Q: What does LDA give for wurtzite ZnS with Ca on 8.33% of the cation sites (stress-free, one quasi-random Zn44Ca4S48 cell, single domain) (remark: not checked against measurements)?
A: The piezoelectric stress coefficient e33 is 0.62 C/m², the piezoelectric stress coefficient e31 is -0.21 C/m², the piezoelectric stress coefficient e15 is -0.13 C/m² and the e31,f is -0.50 C/m².

Task: estimate the r²SCAN on r²SCAN+rVV10 geometries result for a surface Zn atom (bonded to 4 O; 2.5 Å below the adsorbate-free surface's top heavy atom) beside the adsorbed product of the step O-HfCl3* + H2O → O-HfCl2(OH)* + HCl (earlier: HfCl4 binds at O-H and loses Cl as HCl) on a-InGaZnO₄ with OH coverage of 6.9 nm⁻² (coverage 0.86 per nm²) (remark: one small patch, and a learned potential made the glass; the surface is metastable, as it has a lower form; the product may have lower forms).
Answer: initial-state Bader charge of Zn (no core hole) 1.30 e and Bader charge on Zn in the core-hole state, including the charge of the hole 1.90 e

Task: estimate the optB88-vdW//rev-vdW-DF2 result for (CH₃)₃CNH₂* dissociation to CH₃C(CH₂)(CH₃)NH₂* + H* on NH/Ru(0001) with 7.9 NH species/nm² (1.02 nm² cell) (remark: the same calculation in rev-vdW-DF2 missed its lab check on clean surfaces' barriers).
Answer: coverage-induced shift of the transition-state energy from its clean-surface value, both relative to the gas phase 0.88 eV

Q: What does binary-encounter-Bethe (BEB) theory on G0W0 levels//ωB97X-D3(BJ) give for gaseous Te(NH2)(NEt2) (name: amido(diethylamido)tellurium) (remark: not checked against measurements)?
A: The total ionisation cross section σ_ion for 50 eV electrons is 22.1 Å², the total ionisation cross section σ_ion for 70 eV electrons is 22.8 Å², the total ionisation cross section σ_ion for 100 eV electrons is 21.8 Å², the total ionisation cross section σ_ion for 200 eV electrons is 16.9 Å², the total ionisation cross section σ_ion for 500 eV electrons is 9.73 Å² and the total ionisation cross section σ_ion for 1000 eV electrons is 5.85 Å².